Computed values

Task: estimate the r2SCAN+rVV10 result for a Cl atom (bonded to Ge of the surface; one of 2 alike) of reacted GeCl4 (split into Cl2Ge (on Ge) and 2 × Cl (on Ge)) on bare Ge(100) in the p(2×2) buckled-dimer reconstruction (coverage 0.78 per nm²) (remark: other products may be lower).
Answer: r(Cl_ads–Ge_surf) 2.21 Å and Δz above the uppermost heavy atom of the adsorbate-free surface 1.5 Å